First-principles data

Within r²SCAN, HfNbFe<sub>2</sub> (space group #225) is found to have a hafnium 5d density of states at the Fermi energy per eV per hafnium atom of 0.49, a niobium 4d density of states at the Fermi energy per eV per niobium atom of 0.67 and an iron 3d density of states at the Fermi energy per eV per iron atom of 0.52.

Within r2SCAN+rVV10, Hg<sub>4</sub>GeS<sub>6</sub> (space group #9) is found to have a mean energy of the filled sulfur 3p states measured from the valence band edge of -2.41 eV.